Computed values

| Compound | Case | Theory | Remark | Result |
|---|---|---|---|---|
| reaction CoCp2* → Co(Cp)* + (Cp)* on Al/Co-terminated CoAl(110) | - | optB88-vdW//rev-vdW-DF2 | the same calculation in rev-vdW-DF2 missed its lab check; the saddle has no imaginary mode on a rigid slab; DFT didn't follow the whole path | E_TS − E(gas-phase reactant) -0.31 eV |
| Ti-alloyed polar Pca2₁ ZrO2 with Ti on 6.25% of cation sites | (111) film, +1% biaxial strain, Zr30Ti2O64 SQS cell, single domain, axis 1 = long axis, axis 3 ∥ P (fluorite reference) | GGA-PBEsol | not checked against measurements | piezoelectric tensor component e33 -1.98 C/m²; piezoelectric tensor component e31 -2.97 C/m²; piezoelectric tensor component e32 -2.46 C/m²; piezoelectric tensor component e15 -0.54 C/m²; piezoelectric tensor component e24 0.68 C/m² |